DFT results

InAlO3 (R3c), (0001)-plane biaxial strain: +2%, cell clamped out of plane
functional: DFT-PBEsol
mean electron effective mass: 0.26 m_e

4H-carborundum (P63mc), -1.6% (0001) biaxial strain
functional: GFN1-xTB (tight binding)
mean electron effective mass: 0.53 m_e
lab value: unstrained SiC (4H, P63mc): electron mass = 0.36 m_e (conductivity)